First-principles data

HSE gives B3 zinc(II) oxide ((110) biaxial strain, ε_∥ = +1.6%, ε_⊥ = 0) a calculated bandgap of 2.12 eV. In the lab, unstrained ZnO (zinc blende, F-43m) shows a band gap of 3.27 eV.

GGA-PBEsol predicts that tetragonal Ba2HfO4 [I4/mmm] (at the lattice parameters of Ba2GeO4) has a calculated bandgap of 3.17 eV.

HISS gives monoclinic As3Cd4Cs2K2P [Cm] a calculated bandgap of 0.87 eV.

HSE06+D3 predicts that YHBrI [P63mc] (at 1 GPa) has a calculated bandgap of 4.02 eV.

HSE predicts that InGeP [Cm] has a calculated bandgap of 0.00 eV.

r²SCAN+rVV10 predicts that monoclinic Ge2S2SeSn2Te [Pm] has a calculated bandgap of 0.55 eV.

DD-r²SCANH predicts that rhombohedral BiCsS2 [R3m] has a calculated bandgap of 2.12 eV. Experiment gives BiCsS2 (β, CsSbS2 type, P21/c) a band gap of 1.43 eV.

DSH predicts that orthorhombic GeO8Ti3 [Pmmm] has a calculated bandgap of 3.83 eV.

HSE predicts that Sc2YAl2N5 [R3m] (+1.5% biaxial strain in the (0001) plane) has a calculated bandgap of 1.22 eV.

HSE predicts that tetragonal CGe2NbPb2 [I-4m2] has a calculated bandgap of 0.00 eV.

HSE gives orthorhombic Ra3Se4Sr [Cmmm] (at the lattice parameters of Ra3SrS4) a calculated bandgap of 2.74 eV.

DD-r²SCANH predicts that monoclinic Ca2I6Pb [C2/m] has a calculated bandgap of 4.60 eV.

GGA-PBEsol gives orthorhombic As4GaIn4P [Imm2] (uniaxially strained by -1.6% along [010]) a calculated bandgap of 0.00 eV.

rev-vdW-DF2 predicts that hexagonal GaN2SnZr4 [P-6m2] has a calculated bandgap of 0.00 eV.

HSE gives tetragonal Ca3STe2 [I4/mmm] a calculated bandgap of 2.30 eV.

SCAN0 gives As2Sb2SeSTe4 [P2/m] a calculated bandgap of 0.83 eV.

r²SCAN predicts that tetragonal PtWZr6 [I4/mmm] (uniaxially strained by -2.4% along [110]) has a calculated bandgap of 0.00 eV.

r²SCAN+SOC gives orthorhombic Ir5Mo [Cmmm] (P = 4 GPa) a calculated bandgap of 0.00 eV.

HSE gives tetragonal Ag2BaTe2 [I4/mmm] a calculated bandgap of 1.54 eV.

DD-RSH-CAM predicts that tetragonal SiO2 (silicon dioxide) [I-4] has a calculated bandgap of 11.18 eV. Experimentally, SiO2 (phase not stated) has a band gap of 9.0 eV (300 K).

r²SCAN50 predicts that Cd5STe4 [I-4m2] has a calculated bandgap of 3.74 eV.

HSE03 predicts that Ru2PtNi [Cmmm] (+2.4% biaxial strain in the (100) plane, other dimensions held) has a calculated bandgap of 0.00 eV.

rev-vdW-DF2 gives orthorhombic Mg2GeO4 (magnesium orthogermanate) [Imma] (P = 4 GPa) a calculated bandgap of 3.22 eV. Experiment gives Mg2GeO4 (spinel, Fd-3m) an optical gap of 5.1 eV (film, spectroscopic ellipsometry).

HSE gives RhNiZn2 [I4/mmm] a calculated bandgap of 0.00 eV.